r2SCAN+rVV10 predicts that In2TeSe4 in I4/m has a binding energy of a hydrogen-like donor of 11.1 meV, an orbital radius of a hydrogen-like donor of 36.9 Å and a static permittivity that screens a point charge of 17.6. r2SCAN+rVV10 gives BGGS (BaGa2GeS6) in P1 a magnetic moment of 0.00 μB per atom. r2SCAN+U gives MgMnSiO4 in Pnma a formation energy of -2.85 eV per atom. r2SCAN predicts that Ru2Lu7S2(010) surface in Imm2 has a surface energy of 0.86 J/m². r2SCAN predicts that RhTbAs in Pnma has a density of 10.10 g/cm³, an energy above competing phases of 40 meV/atom and a states at Fermi level of 0.63 per eV per atom. r2SCAN gives OsNbTi(031) surface in Cmcm a work function of 3.76 eV. r2SCAN gives Cs2K2Cd3O5 in P-1 a density of 5.18 g/cm³, an energy above competing phases of -16 meV/atom and a cohesive energy of 2.99 eV/atom. r2SCAN predicts that anti-bixbyite cadmium nitride (nonmagnetic calculation) has a formation energy of 0.42 eV per atom. Experiment gives Cd3N2 (Sc2O3 type, Ia-3) a formation enthalpy of 38.6 kcal/mol (298 K). r2SCAN gives the point defect V_Si^{0} in Sr3Si2As4 in C2/c a change of the net moment by a vacancy of 0.00 μB. HSE06 gives Ag2HgSiSeS3 in Pmn21 a theoretical least direct gap of 1.39 eV. PBEsol predicts that the point defect Al_i in NiAs-type titanium monosulphide has a binding energy of one added Al atom of -4.77 eV, a voltage for one added Al atom of -1.59 V, a volume that one added Al atom takes up of 18.1 Å³ and a change of the cell's net moment with one Al atom added of 0.00 μB. r2SCAN predicts that Ga4NiTm in Cmcm has a bulk modulus of 102 GPa. r2SCAN+rVV10 gives Al5Mg3Ba4 in P6_3/mmc a theoretical band gap of 0.00 eV. r2SCAN gives Nb2N3 in Pnma a magnetic moment of 0.00 μB per atom. r2SCAN predicts that Al8In3ScSb12(011) surface in P1 has a surface energy of 0.64 J/m². r2SCAN+rVV10 gives SnPd3Ba in I4mm a density of 8.59 g/cm³, an energy above competing phases of 84 meV/atom, a cohesive energy of 4.39 eV/atom and a states at Fermi level of 0.30 per eV per atom.